First-principles data

When Ca2SSe [R-3m] (+1.5% uniaxial strain along [0001], other dimensions held) is calculated with PBEsol+SOC, the calculated minimum vertical band gap is 2.790 eV. When Pb3Sc4O9 [R-3, #148] (constrained to the Ba3Sc4O9 lattice) is calculated with GW (G0W0 from HSE06), the calculated minimum vertical band gap is 3.529 eV. When Sc2MgO4 [R3m] is calculated with DFT (PBEsol), the calculated minimum vertical band gap is 3.345 eV. We ran TASK on Ca2PtSe [R-3m, #166] and found that its calculated minimum vertical band gap is 1.834 eV. We ran hybrid DFT (HSE06) on rock salt lead selenide [Fm-3m, #225] (shear strain of +4.5% between the [110] and [001] directions) and found that its calculated minimum vertical band gap is 0.750 eV, its ΔE vs. the undeformed cell is 3.534 meV per atom and its σ_shear is 0.856 GPa. As measured, unstrained PbSe (rocksalt, Fm-3m) has a smallest direct gap of 0.29 eV (300 K, direct). We ran DFT (LDA) on Al3AsSb2 [P3m1] (-2.4% biaxial strain in the (0001) plane, other dimensions held) and found that its calculated minimum vertical band gap is 0.618 eV. When CsAcSe2 [P6_3/mmc, #194] is calculated with MVS, the calculated minimum vertical band gap is 3.373 eV. When xenon [Pm-3n, #223] is calculated with HSE06+D3, the calculated minimum vertical band gap is 7.172 eV. Experimentally, Xe (fcc, Fm-3m) has a band gap of 9.3 eV. We ran HSEsol on Sc2AlN3 [P-3m1, #164] (-0.5% biaxial strain parallel to (0001)) and found that its calculated minimum vertical band gap is 2.958 eV, its ΔE vs. the undeformed cell is 1.010 meV per atom and its average in-plane normal stress (+ tensile, − compressive) is -2.989 GPa. When LiSc2TaO6 [R3, #146] (+2.25% biaxial strain parallel to (0001)) is calculated with hybrid DFT (HSE06), the calculated minimum vertical band gap is 5.907 eV, the ΔE vs. the undeformed cell is 11.84 meV per atom and the average in-plane normal stress (+ tensile, − compressive) is 7.093 GPa. We ran hybrid DFT (HSE06) on Pb2Zn2Se3Te [C2, #5] and found that its calculated minimum vertical band gap is 1.938 eV. We ran DFT (PBEsol) on InGa2Al2P5 [R3m] and found that its calculated minimum vertical band gap is 1.291 eV. When Ag2HgSe4 [I41/a] is calculated with DFT (r2SCAN) (remark: doubtful: the gap is so narrow that the bands may be crossed or inverted), the calculated minimum vertical band gap is 0.487 eV. When SnSeS4 [P2/m, #10] (P = 8 GPa) is calculated with hybrid DFT (HSE06), the calculated minimum vertical band gap is 2.045 eV. When Cs2CaZn2Se3S [Cm, #8] (constrained to the Cs2SrZn2Se3S lattice) is calculated with DD-r2SCANH, the calculated minimum vertical band gap is 3.694 eV. When ZrSnS2Se2 [P-3m1, #164] is calculated with rVV10 (remark: doubtful: the gap is so narrow that the bands may be crossed or inverted), the calculated minimum vertical band gap is 0.699 eV.